Simulation summary

We ran GGA-PBEsol on interstitial C in a stack of amorphous HfO₂ sandwiched between TiN(001) electrodes (in the electrode's outer plane at interface 1, 8.6×10¹³ per cm²) (remark: one site in one model) and found that its carbon Bader charge is -0.68 e.
When interstitial C (Cᵢ) in cubic S₃SeZn₄ [P4̄3m] (an ordered alloy) is calculated with r²SCAN, the Bader charge on C for defect charge state q = +2 is -0.96 e, the Bader charge on C for defect charge state q = +1 is -0.95 e, the Bader charge on C for defect charge state q = 0 is -0.79 e and the Bader charge on C for defect charge state q = -1 is -0.84 e.
When a C dopant on a Mg site (C_Mg) in tetragonal MgSe₂Zn [P4̄m2] (an ordered alloy) is calculated with r2SCAN+rVV10, the Bader charge on C for defect charge state q = +2 is -0.40 e, the Bader charge on C for defect charge state q = +1 is -0.43 e, the Bader charge on C for defect charge state q = 0 is -1.01 e and the Bader charge on C for defect charge state q = -1 is -0.97 e.